First-principles data

| formula | space group | system | functional | calculated E_gap [eV] |
|---|---|---|---|---|
| MoPt₂Si₂Ge | - | (010)-cut slab, ~9 Å thick, indexed on the ordered crystal's axes, outermost Si replaced by Sn | MS-PBEl | 0.00 |
| RuIr2Cu2Al4 | I-4m2 | (100) surface, 8.1 Å film | HSE12s | 0.00 |